Calculated properties

formula & space group & method & remark & result \\
\hline
Fd-3m LaPt2(110) on Pnma CaZrO3(100) & - & r2SCAN+rVV10 & - & shortest film–substrate distance 2.43 Å; dipole-induced potential shift at the interface 0.708 eV \\
orthorhombic Ti$_4$N & Cmmm & r2SCAN & - & mean atomic volume 14.6 Å3/atom \\
I4/mmm HfH2(101) on Fm-3m Ar(110) & - & r2SCAN+rVV10 & - & shortest film–substrate distance 3.26 Å; dipole-induced potential shift at the interface 0.189 eV \\
orthorhombic InSbS$_3$ (001)/cubic InSb (111)A & - & r2SCAN+rVV10 & - & ideal work of separation 0.302 J m-2; shortest film–substrate distance 2.75 Å; dipole-induced potential shift at the interface 0.298 eV \\
anosovite-type Ta$_3$N$_5$ (001)/tetragonal BaMoO$_4$ (101) & - & r2SCAN+rVV10 & - & ideal work of separation 1.33 J m-2; shortest film–substrate distance 2.13 Å; dipole-induced potential shift at the interface 2.96 eV \\
CoRe on amorphous Al2O3 & - & r2SCAN & a learned potential made the glass & work function of the separated electrode 4.60 eV; W$_{sep}$ (unrelaxed) 1.86 J m-2 \\
tetragonal NbP (001)/tetragonal CaO$_2$ (001) & - & r2SCAN+rVV10 & - & shortest film–substrate distance 1.97 Å; dipole-induced potential shift at the interface -1.30 eV \\
rhombohedral PdCoO$_2$ (0001)/orthorhombic LaRhO$_3$ (110) & - & r2SCAN+rVV10 & - & shortest film–substrate distance 2.04 Å; dipole-induced potential shift at the interface 1.20 eV \\
cubic CsPbCl$_3$ (100)/cubic InP (100), fit 2 & - & r2SCAN+rVV10 & - & ideal work of separation 0.814 J m-2; shortest film–substrate distance 2.54 Å; dipole-induced potential shift at the interface -0.0443 eV \\
cubic LaPd$_3$ (110)/hexagonal TiB$_2$ (10$\bar{1}$1) & - & r2SCAN+rVV10 & - & ideal work of separation 3.29 J m-2; shortest film–substrate distance 2.12 Å; Φ(LaPd$_3$) − Φ(TiB$_2$) -0.396 eV \\
rhombohedral GeSb$_2$Te$_4$ (0001)/tetragonal TlInTe$_2$ (100) & - & r2SCAN+rVV10 & - & ideal work of separation 0.231 J m-2; shortest film–substrate distance 3.71 Å; dipole-induced potential shift at the interface 0.00736 eV \\
P4/mmm FePt(101) on P42/mnm FeF2(101) & - & r2SCAN+rVV10 & - & shortest film–substrate distance 2.12 Å; dipole-induced potential shift at the interface 0.433 eV \\
HfGe2 on InGaAs2(001) & - & r2SCAN with HSE06 band edges & this method failed a lab check: a barrier's change between two contacts on one III–V crystal; this method failed a lab check: a barrier's change between two nitrides or other such compounds on Si or Ge & E$_c$ − E$_F$ at the interface 0.0212 eV; E$_F$ − E$_v$ at the interface 0.498 eV \\
monoclinic As$_2$Te$_3$ (001)/rhombohedral Ba$_2$PCl (0001) & - & r2SCAN+rVV10 & - & ideal work of separation 0.217 J m-2; shortest film–substrate distance 3.02 Å; dipole-induced potential shift at the interface 0.374 eV \\
cubic InSb (110)/orthorhombic GdScO$_3$ (001) & - & r2SCAN+rVV10 & - & ideal work of separation 0.811 J m-2; shortest film–substrate distance 2.11 Å; dipole-induced potential shift at the interface 0.810 eV \\
face-centered cubic Pt (100)/tetragonal Sr$_3$Ti$_2$O$_7$ (001) interface & - & r2SCAN+rVV10 with HSE06 band edges & this method failed a lab check: a barrier's change between two metals on one substrate & E$_c$ − E$_F$ at the interface 0.599 eV; E$_F$ − E$_v$ at the interface 2.85 eV \\
cubic Rb$_2$Se (110) on top of tetragonal AlInP$_2$ (112) [zincblende (110)], fit 4 & - & r2SCAN+rVV10 with HSE06 band edges & - & valence band lineup (Rb$_2$Se measured from AlInP$_2$) -0.703 eV; conduction band lineup (Rb$_2$Se measured from AlInP$_2$) -0.259 eV \\
hexagonal Re (0001)/quartz-type AlAsO$_4$ (0001) interface & - & r2SCAN+rVV10 with HSE06 band edges & this method failed a lab check: a barrier's change between two metals on one substrate & E$_c$ − E$_F$ at the interface 1.28 eV; E$_F$ − E$_v$ at the interface 4.95 eV \\
rhombohedral Al$_2$O$_3$ (0001) on top of cubic Na$_2$Se (111) & - & r2SCAN+rVV10 with HSE06 band edges & - & valence band lineup (Al$_2$O$_3$ measured from Na$_2$Se) -0.655 eV; conduction band lineup (Al$_2$O$_3$ measured from Na$_2$Se) 4.59 eV \\
tetragonal CoPt (001)/tetragonal Mo$_2$N (001) & - & r2SCAN+rVV10 & - & ideal work of separation 3.67 J m-2; shortest film–substrate distance 2.19 Å; Φ(CoPt) − Φ(Mo$_2$N) 0.678 eV \\
bilayer YI$_3$ & - & r2SCAN+rVV10 & - & W$_{sep}$ 0.173 J m-2; shear stiffness 8.90 GPa/nm; vdW gap between facing atomic planes 3.45 Å \\
cubic Mo$_3$Ga (110)/orthorhombic AlTaO$_4$ (010) & - & r2SCAN+rVV10 & this method failed a lab check: work of separation & ideal work of separation 1.83 J m-2 \\
monoclinic In$_6$S$_7$ (101)/rhombohedral InSe (0001) & - & r2SCAN+rVV10 & - & ideal work of separation 0.211 J m-2; shortest film–substrate distance 3.18 Å; dipole-induced potential shift at the interface 0.318 eV \\
a-Zr$_{0.8}$Al$_{0.2}$O$_{1.9}$/4H-SiC & - & dielectric-dependent PBE0 & a learned potential made the glass & calculated band-gap energy of the gate insulator 5.80 eV \\